Computed values

Calculations on a neutral carbon-on-tungsten antisite defect (site 2 of 2) in WSiC2 in P3m1 (supercell of 32 atoms) with LDA yield a DOS within ~0.4 eV of EF of 0.314 states/eV per atom.
Calculations on silver substituting for magnesium in MgVAs2 in P63/mmc (1 of 8 replaced) with PBE yield a DOS within ~0.4 eV of EF of 0.428 states/eV per atom, a DOS spin polarization near EF of -7.07 %, a cell spin magnetic moment of 6.8 μB and a largest local magnetic moment (spin contribution) of 0.874 μB.
Calculations on Zr2CoNiIn in Cmmm with PBE yield a DOS within ~0.4 eV of EF of 0.737 states/eV per atom.
Calculations on ThCu2 in P6/mmm with WC yield a DOS within ~0.4 eV of EF of 0.752 states/eV per atom.
With r2SCAN, we obtain for arsenic substituting for iron in Co3NiFe8 in Pm-3m (1 of 16 replaced) a DOS within ~0.4 eV of EF of 0.513 states/eV per atom, a DOS spin polarization near EF of -48.67 %, a cell spin magnetic moment of 53.67 μB and a largest local magnetic moment (spin contribution) of 3.004 μB.
With PBE, we obtain for arsenic substituting for selenium (site 1 of 3) in TiPt2Se6 in P-3m1 (1 of 24 replaced) a DOS within ~0.4 eV of EF of 0.316 states/eV per atom.
Calculations on a neutral Mg interstitial in C15 Mg2La in Fd-3m (24-atom cell) with r2SCAN yield a DOS within ~0.4 eV of EF of 0.812 states/eV per atom.
With PBE, we obtain for arsenic substituting for selenium in FeSe in P63/mmc (25% As-doped) a DOS within ~0.4 eV of EF of 1.122 states/eV per atom, a DOS spin polarization near EF of -42.17 %, a cell spin magnetic moment of 8.658 μB and a largest local magnetic moment (spin contribution) of 2.370 μB.
With PBE, we obtain for In3Na5O4 in Pmm2 a DOS within ~0.4 eV of EF of 0.128 states/eV per atom.
Calculations on TiMoSe4 in P-6m2 with rSCAN yield a DOS within ~0.4 eV of EF of 0.229 states/eV per atom.
Calculations on a sheet of PtSe2 with PBEsol (remark: doubtful: the average over energy may be far from the value at the Fermi level itself, and can even change the other way) yield a DOS within ~0.4 eV of EF of 0.016 states/eV per atom.
Calculations on HfTi5N6 in C2/m with LDA yield a DOS within ~0.4 eV of EF of 0.393 states/eV per atom.